Simulation summary

compound  space group  case  observed  functional  remark  static ε$_r$
calcium titanium oxide  R-3  -  CaTiO3 (perovskite, Pnma): static permittivity = 165 (ceramic, 298 K, 0 to 10 MHz)  r²SCAN  -  18
lead tetroxide  Pbam  +1.5% biaxial strain in the (100) plane  unstrained Pb3O4 (P42/mbc): static permittivity = 17.8 (at 400 MHz)  r²SCAN  -  24
SnSc$_2$CaO$_6$  R3  -  -  GGA-PBEsol  -  16
ordered In$_{0.5}$Ga$_{0.5}$Y$_2$N$_3$  Cm  -  -  r²SCAN  -  22
Ca$_5$SrAs$_3$At$_3$  Cm  at 6 GPa  -  GGA-PBEsol  -  12
CdCaAsH  P6$_3$mc  on the lattice of CaCdPH  -  PBEsol+D3(BJ)-ATM  -  14
wolframite-type scandium orthotantalate  -  -1% uniaxial strain along [100]  -  r²SCAN  -  22
TiBi$_2$ZnO$_6$  R3  -  -  r²SCAN  -  39
AcCsSe$_2$  P6$_3$/mmc  on the lattice of CsAcS2  -  GGA-PBEsol  -  11
ordered Mg$_{0.5}$Zn$_{0.5}$Ge$_{0.5}$Si$_{0.5}$P$_2$  I-4  -  -  GGA-PBEsol  -  13
CdSiN$_2$  I-42d  +1.2% biaxial strain in the (001) plane  -  DFT-LDA  -  11
TlNa$_3$I$_4$  Cmmm  -  -  r²SCAN  -  10
cubic zinc(II) selenide  -  -  static permittivity = 9 (cubic, 293 K)  LDA+U  -  9
InLiRb$_2$Br$_2$Cl$_4$  P-1  -  -  r²SCAN  -  8
K4O6SSe  P3m1, #156  -  -  GGA-PBEsol  -  11
ZnCdMgO$_3$  R3m  -  -  GGA-PBEsol  doubtful  10
tantalum(V) oxide  C2/m  -1% biaxial strain in the (100) plane  unstrained Ta2O5 (phase not stated): static permittivity = 25 (298 K, approximate)  r²SCAN  -  20
BiLaNa$_2$TeS$_3$  Pm  +0.5% uniaxial strain along [001]  -  GGA-PBEsol  -  24
CuNaSe  Cmcm  at 2 GPa  -  r²SCAN  -  10
Na2ClI  I-42d  -  -  r²SCAN  -  4
ordered Cs$_{0.5}$Rb$_{0.5}$CaAs$_{0.5}$Sb$_{0.5}$  P4mm  -  -  GGA-PBEsol  -  12
Zn$_2$Rb$_2$OSe$_2$  C2/m  -  -  r²SCAN  -  9
CuS3SnY  P21/m, #11  -  -  GGA-PBEsol  -  32
Zn$_3$CdBe$_3$Se$_7$  R3m  -  -  GGA-PBEsol  doubtful  10
pyrite platinum dinitride  -  +1.6% biaxial strain in the (001) plane  -  GGA-PBEsol  -  22
Na$_2$RbFrOBr$_2$  I4mm  -  -  DFT-LDA  -  7
Ag$_3$LiNa$_2$C$_6$  R32  +1.5% uniaxial strain along [11-20]  -  r²SCAN  -  5
PtLaSbO$_6$  P312  -  -  DFT-LDA  -  13
silver fluoroborate  Cmcm  -  -  GGA-PBEsol  -  6
ordered KMgP$_{0.5}$As$_{0.5}$  P4mm  -  -  GGA-PBEsol  -  12
AlIrZrMg  F-43m  -  -  DFT-LDA  -  37
K2H6SiO6  R-3  -  -  r²SCAN  -  6